Simulation summary

## CaAsO$_3$ (#148)
PBEsol results
electron effective mass: 0.43 mₑ